First-principles data

rev-vdW-DF2 predicts that SiMe3(NMe2) adsorbed on bare cubic TaN(100), distorted (coverage 0.65 per nm², intact) (remark: the same calculation in r2SCAN+rVV10 missed its lab check; the thin slab distorts; the surface is metastable, as it has a lower form; at best metastable, as a reacted form is lower in r2SCAN+rVV10) has an adsorption energy (negative if bound) of -1.14 eV.
RPBE-D3//r2SCAN+rVV10 predicts that the N$_{2}$H$_{4}$/AlN(10$\bar{1}$0) adsorption system with a bare substrate (non-dissociative adsorption, θ = 1.08 nm⁻²) (remark: not checked against measurements) has an adsorption energy (negative if bound) of -2.38 eV.